Calculated properties

FeNi5Ga2 (I4/mmm)
functional: DFT (LDA)
remark: doubtful: it includes the strain energy of another functional's geometry
mixing enthalpy with respect to Pm-3m Fe3Ga and Pm-3m Ni3Ga: 33.07 meV atom⁻¹